| Formula | Symmetry | Theory | Magnetic moment per atom [μ_B/atom] |
|---|---|---|---|
| NaZn4SnAs2 | R-3m | DFT-r2SCAN | 0.00 |
| NbIBrCl3 | P2_1 | r2SCAN+rVV10 | 0.00 |
| SrBi2O4 | I4/mmm | DFT-HSE06 | 0.00 |
| NbSeS | P63mc | DFT (LDA) | 0.00 |
| RbLuSn2O6 | C2/m | r2SCAN+rVV10 | 0.00 |
| NbOBr2F | Imm2 | r2SCAN+D4 | 0.00 |
| Tl2PoI6 | Fm-3m | r2SCAN+rVV10 | 0.00 |
| Cr2Ti2CN3 | Imm2 | DFT-r2SCAN | 0.63 |
| AgNO3 (lunar caustic) | P-42_1m | r2SCAN+rVV10 | 0.00 |
| KCuAl2Se4 | Ama2 | r2SCAN+rVV10 | 0.00 |
| demicheleite-(Cl) (bismuth thiochloride) | Pnma | optB88-vdW | 0.00 |
| Cs2LiBiO4 | P2_1/m | DFT-r2SCAN | 0.00 |